Computed values

hexagonal MoP(11-20) slab, 8.1 Å thin film / RPBE / mean density of states in a window of roughly ±0.2 eV centred on EF 0.946 states/eV per atom
tetragonal MoO2(100) slab, 11.7 Å thin film / GGA-PBEsol / E_vac − EF 4.73 eV; vs measured: MoO2 (P21/c): work function = 5.9 eV (photoemission spectroscopy)
stishovite (SiO2), (001) face, 8.1 Å thin film / PW91 / electron affinity 4.50 eV; vs measured: SiO2 (amorphous): electron affinity = 0.9 eV (298 K)
tetragonal CoNiCu(110) slab (I4mm, No. 107), 8.8 Å thin film / GGA-PBEsol (remark: doubtful: it includes the strain energy of another functional's geometry) / surface energy 2.71 J m-2
HfSn3Si2Ge2O16 (Pmm2) / vdW-DF-cx (remark: doubtful: it includes the strain energy of another functional's geometry) / formation energy per atom -2.18 eV/atom
trigonal ScYAlN3(11-20) slab (P3m1, No. 156), 6.3 Å thin film / DFT-LDA / surface energy 2.23 J m-2
triclinic Ti6CN5 (P-1, No. 2) / r²SCAN / a 3.001 Å / lattice constant b 5.207 Å / lattice parameter c 7.947 Å
Ta2VC3 (C2/c) / GGA-PBEsol / separation of the closest pair of atoms 2.090 Å
rhombohedral Sc2GaAlO6 (R3, No. 146) / LAK / computed largest energy gap near the Fermi level 5.064 eV / computed ε(lowest unoccupied) − ε(highest occupied) 5.064 eV
Fe, (001) surface slab, ~10 Å thick, outermost Fe replaced by Ru / DFT-LDA / magnetic moment 1.79 μB/atom
vacancy-ordered double perovskite K2PtBr6 / GGA-PBE / formation energy per atom -1.09 eV/atom; vs measured: formation enthalpy = -1040 kJ/mol (single crystal, 298 K)
trigonal BiLuO3 (P3m1, No. 156) / GGA-PBE / atomic volume 14.3 A^3/atom
hexagonal ordered Hf0.5Zr0.5N(11-20) slab (P-6m2, No. 187), 7.9 Å thin film / r²SCAN / E_vac − EF 3.93 eV
rhombohedral Sb2SeTe2 (R3m, No. 160), two-dimensional crystal, 3-layer-thick film / DFT-LDA (remark: doubtful) / valence band maximum below the vacuum level 5.56 eV
orthorhombic Ti2PtNiSi2(010) slab (Pmc2_1, No. 26), 21.7 Å thin film / PET-OMat-S+D3(BJ) (machine-learned potential) / surface energy 3.03 J m-2
monoclinic Sc2InAlN4 (C2/m, No. 12) / PET-OMAD-S (machine-learned potential) / arithmetic mean of the Voigt and Reuss shear moduli 119.7 GPa / E_VRH 300.4 GPa / VRH Poisson's ratio 0.255 / polycrystalline longitudinal sound velocity 8.114 km/s / transverse wave speed cT in a polycrystalline solid 4.656 km/s / Debye temperature from elastic constants 696.3 K
6H-ZnS(10-10) slab (P6_3mc, No. 186), 10.9 Å thin film / PBE+D4 / electron affinity 4.07 eV; vs measured: ZnS (zincblende, F-43m): electron affinity = 3.9 eV
MgZnSSe (R3m), (11-20) surface, 6.0 Å film / HSE06@PBE / computed Eg 3.52 eV
monoclinic ordered NiGe0.5Si0.5(001) slab (P2_1, No. 4), 4.6 Å thin film / GGA-PBE (remark: doubtful: it includes the strain energy of another functional's geometry) / surface energy 0.52 J m-2
rhombohedral BiFeO3 (R3c, No. 161), neutral O interstitial (O_i), 30-site supercell / r²SCAN / net magnetic moment of the simulation cell (spin only) 0.000 Bohr magnetons / highest spin moment of any atom 3.958 Bohr magnetons
orthorhombic Ti3CN2(001) slab (Immm, No. 71), 18.0 Å thin film / WC / mean density of states in a window of roughly ±0.2 eV centred on EF 0.368 states/eV per atom
trigonal ordered In0.5Al0.5N (P3m1, No. 156) / GGA-PBE / a 3.342 Å / lattice parameter c 16.46 Å
NaCl-type LuSe, Y substituting for Lu (Y_Lu), 1 of 16 replaced / GGA-PBE / mean density of states in a window of roughly ±0.4 eV centred on EF 0.500 states/eV per atom
Mo2S2SeTe (P3m1) / PBE0 / computed largest energy gap near the Fermi level 1.579 eV / computed ε(lowest unoccupied) − ε(highest occupied) 1.579 eV